First-principles data

formula; symmetry; system; method; remark; vertical emission energy if radiative (electron capture at charge +1) [eV]; vertical photoionization energy (electron release from charge 0) [eV]; vertical emission energy if radiative (hole capture at charge 0) [eV]; vertical photoionization energy (hole release from charge +1) [eV]
diamond cubic Si; Fd-3m; Pt on Si's site next to Sb on Si's site, net spin 0 μB at charge +1 and 1 μB at charge 0; DFT-HSE06; such energies were too low in their lab check; 0.44; 0.72; 0.42; 0.70